First-principles data

1. the reaction CoCp(CO)* → Co(Cp)* + CO* on Al/Co-terminated CoAl(110): optB88-vdW//rev-vdW-DF2 (remark: the same calculation in rev-vdW-DF2 missed its lab check) activation energy from the adsorbed reactant 0.17 eV
2. AlN(0001), with NH2 on three in four of the top Al atoms and NH3 on the rest, bis(dimethylamino)dimethylsilane adsorbed, 1.00 nm² cell: optB88-vdW//r²SCAN+rVV10 (remark: not checked against measurements; the polar slab has an unscreened field) energy change on adsorption of the intact molecule (negative if bound) -0.76 eV
3. the reaction Pt(CH3)3(Cp)* + H* → Pt(CH3)2(Cp)* + CH4* on Si-terminated PtSi(011) (axes b < a < c): harmonic transition-state theory on rev-vdW-DF2 (remark: this method missed its lab check on barriers) common logarithm of the rate constant of the forward reaction in s⁻¹ per site, at 200 °C and unit coverages 2.2, common logarithm of the rate constant of the forward reaction in s⁻¹ per site, at 300 °C and unit coverages 3.9, common logarithm of the rate constant of the forward reaction in s⁻¹ per site, at 400 °C and unit coverages 5.2, base-10 logarithm of the per-site reverse rate constant in s⁻¹ at 300 °C and unit coverages -13.5
4. C-type Y2O3, yttrium monovacancy (V_Y), charge +1, spin 1, on the Y site with 6 O at a mean 2.28 Å, about C1 symmetry, nucleus: O with 1 O at 1.32 Å and 2 Y at 2.58 to 2.62 Å, 3.84 Å from the atom with the most spin, mean of 2 alike: hybrid DFT (HSE06) (remark: the state is in doubt) ¹⁷O isotropic hyperfine coupling constant -23.3 MHz, ¹⁷O dipolar hyperfine coupling T (A∥ = a_iso + 2T) -42.1 MHz, Voronoi atomic spin population ρ 0.481 electrons, integrated s spin density inside the atomic PAW sphere 0.009 electrons, site-projected net spin of p character (PAW sphere) 0.397 electrons